Simulation summary

PdNiZr4P2 (Pm) | r2SCAN | density of states within about 0.2 eV of the Fermi level: 0.615 states/eV per atom